Computed values

crystal; case; functional; remark; O 1s BE (vs. E_vac of the adsorbate-free surface, one-point calibration to experiment) [eV]; oxygen 1s core-electron binding energy shift (ΔCEBE) from the same level in the substrate [eV]; initial-state O 1s chemical shift referenced to the substrate signal [eV]; final-state term of ΔEB(O 1s) relative to the substrate peak [eV]
α-cristobalite SiO2(101) surface with 4.9 single silanol groups per nm²; "surface O atom (bonded to H and Si, and to Hf of the adsorbate; level with the adsorbate-free surface's top heavy atom) beside the adsorbed product of the step Hf-O-H* + SiCl4 → Hf-O-SiCl3* + HCl (earlier: HfCl4 binds at O-H and loses Cl as HCl, then H2O replaces the grafted group's Cl with OH, releasing HCl (three times)), coverage 0.61 per nm²"; r2SCAN ΔSCF on r2SCAN+rVV10 geometries; "its lab check passed, but had no case like this; the product may have lower forms"; 539.77; 1.79; 1.50; 0.29